Relaxed structures from a DFT study of the recoil ejection of F from the surface of initially bare Mo(110), then modified (added F: 10.7 per nm²)

They can include metastable forms, forms that only their symmetry keeps from distorting, and reference structures, such as a clean host or a free molecule. Many lattices were held, and may come from another functional. Learned potentials proposed many of the starting structures, and made any amorphous part.

A slab (9 F and 60 Mo atoms), relaxed in r2SCAN with the first 24 atoms held:
69
Lattice="10.4275 0 0 -3.7918 8.0437 0 0 0 24.6" pbc="T T F"
Mo 1.422 0.67 2
Mo 6.636 0.67 2
Mo -0.948 2.011 2
Mo 4.266 2.011 2
Mo 1.896 3.352 2
Mo 7.11 3.352 2
Mo -0.474 4.692 2
Mo 4.74 4.692 2
Mo -2.844 6.033 2
Mo 2.37 6.033 2
Mo 0 7.373 2
Mo 5.214 7.373 2
Mo 0 0 4.223
Mo 5.214 0 4.223
Mo 2.844 1.341 4.223
Mo 8.058 1.341 4.223
Mo 0.474 2.681 4.223
Mo 5.688 2.681 4.223
Mo -1.896 4.022 4.223
Mo 3.318 4.022 4.223
Mo 0.948 5.363 4.223
Mo 6.162 5.363 4.223
Mo -1.422 6.703 4.223
Mo 3.792 6.703 4.223
Mo 1.429 0.689 6.437
Mo 6.631 0.653 6.437
Mo 1.892 3.334 6.437
Mo 7.116 3.37 6.437
Mo 7.579 6.015 6.437
Mo 2.377 6.051 6.437
Mo 4.285 2.02 6.457
Mo 9.463 2.001 6.455
Mo -0.455 4.701 6.457
Mo 4.723 4.683 6.455
Mo -0.017 7.364 6.455
Mo 5.233 7.382 6.457
Mo 2.804 1.34 8.689
Mo 8.06 1.408 8.667
Mo 5.682 2.614 8.664
Mo 0.514 2.675 8.69
Mo 8.492 4.021 8.689
Mo 3.32 4.089 8.667
Mo 0.942 5.296 8.664
Mo 6.202 5.356 8.69
Mo 3.752 6.703 8.689
Mo -1.42 6.77 8.667
Mo 1.462 8.038 8.69
Mo 6.629 7.977 8.664
Mo -0.836 1.909 10.763
Mo 4.168 2.114 10.755
Mo 4.851 4.59 10.763
Mo -0.572 4.795 10.755
Mo 0.112 7.271 10.763
Mo 5.116 7.477 10.755
Mo 6.807 0.592 10.999
Mo 1.263 0.746 11.002
Mo 2.067 3.273 10.999
Mo 6.951 3.428 11.002
Mo -2.673 5.954 10.999
Mo 2.211 6.109 11.002
F 4.111 0.673 12.286
F -0.629 3.355 12.286
F 5.059 6.036 12.286
F 6.896 2.007 12.52
F 2.156 4.688 12.52
F -2.584 7.369 12.52
F 1.708 1.988 12.617
F 7.396 4.669 12.618
F 2.656 7.35 12.618
